Computed values

r2SCAN with HSE06 band edges run on Aurivillius-phase Bi2W2O9 (space group Pbcn), Co_{W} center, under the most favorable growth conditions for the defect (remark: further charges may be stable) finished: defect formation enthalpy with the Fermi energy at midgap = 3.35 eV
DFT (r2SCAN) run on MgMn2S4 (space group P2/m) finished: vibrational free energy at 298 K = -1 meV atom⁻¹
r2SCAN+U run on Sr2FeScO5 (space group Cmc21) finished: r.m.s. amplitude of vibration of scandium parallel to the a axis at 298 K = 0.068 Å, b-axis RMS displacement of Sc at 298 K = 0.070 Å, u_rms,∥c(Sc, 298 K) = 0.071 Å, r.m.s. amplitude of vibration of oxygen parallel to the a axis at 298 K = 0.078 Å, b-axis RMS displacement of O at 298 K = 0.079 Å, u_rms,∥c(O, 298 K) = 0.088 Å
r2SCAN+rVV10 run on film of tetragonal LaCuOS (001) on half-Heusler DyNiSb (100) finished: interface dipole potential = 0.62 eV
DFT (r2SCAN) run on a-CoCrHf (atomic ratio Co:Cr:Hf = 65:23:12) (remark: a learned potential made the glass) finished: mean coordination by solid-angle shells = 12.490, mean bond length by solid-angle shells = 2.629 Å
DFT (r2SCAN) run on TiCo2Pt (space group P4/mmm) finished: elastic constant C11 = 330 GPa, elastic constant C12 = 170 GPa, elastic constant C13 = 141 GPa, elastic constant C33 = 254 GPa, elastic constant C44 = 155 GPa, elastic constant C66 = 108 GPa
hybrid DFT (HSE06) run on K2RhO3 (space group P63/mcm) finished: theoretical VBM–CBM gap = 1.65 eV
DFT (r2SCAN) run on CaIr4In2Sn4 (space group I-42m) finished: Ir NQCC (absolute value) = 227 MHz, highest ν_NQR(Ir) = 124 MHz
DFT (r2SCAN) run on TaMn4Rh (space group F-43m) finished: Curie–Weiss temperature = -2060 K
DFT (r2SCAN) run on La5Ir2Pt2 (space group Cmce) finished: principal EFG component Vzz at the Ir site = -19.8 ×10²¹ V/m², EFG asymmetry (Ir) = 0.20, Ir NQCC (absolute value) = 391 MHz, highest ν_NQR(Ir) = 197 MHz, principal EFG component Vzz at the Pt site = -7.51 ×10²¹ V/m², EFG asymmetry (Pt) = 0.31
PBE+D3 run on LaAuSb2 (space group P4/nmm) finished: elastic stiffness constant C11 = 121 GPa, elastic stiffness constant C12 = 54.0 GPa, elastic stiffness constant C13 = 58.0 GPa, elastic stiffness constant C33 = 90.2 GPa, elastic stiffness constant C66 = 47.1 GPa
DFT (r2SCAN) run on B3 beryllium monosulfide (remark: signs depend on the cell's orientation) finished: EO coefficient r41 = 0.24 pm/V